Computed values

Ta$_2$O$_5$ (tantala) in C2
functional: r²SCANh
high-frequency relative permittivity: 5.12
lowest zone-center optical phonon frequency: -30 cm^-1
maximum zone-center phonon frequency with LO-TO splitting: 850 cm^-1
lab value: Ta2O5 (phase not stated): electronic permittivity = 4.8

GaInMgTe$_4$ in I$\bar{4}$
functional: Boltzmann equation in r²SCAN
r2SCAN BTE coherent share of κ$_{lat}$ at 300 K: 1.00 %
ratio of κ$_L$ in the most conductive direction to that in the least conductive at 300 K (Boltzmann transport, r²SCAN): 1.11
lowest directional κ$_L$ at 300 K (r2SCAN, phonon BTE): 3.53 W/m·K
mean phonon Γ/ω (r2SCAN, 300 K): 1.0 %
average lattice thermal conductivity at 300 K (r2SCAN): 3.65 W/m·K

KNa2GdBr6 in R3
functional: a switching path (energies and Berry phases in r²SCAN+rVV10)
intrinsic coercive electric field E$_c$: 378.9 MV/cm

rutile-type zirconium dioxide
functional: r2SCAN
electron effective mass m*: 0.99 mₑ

ErCu2In in Fm-3m
functional: PBEsol
compression modulus: 102 GPa

InSbSe in P2$_1$/m
functional: r²SCAN+rVV10
mean atomic volume: 29 Å³/atom

Co$_2$FeB(121) in Pnma
functional: r2SCAN
vacuum work function: 4.8 eV

CaSmGa3O7 in Cmm2
functional: r2SCAN
remark: 4f levels left out
computed energy gap: 3.9 eV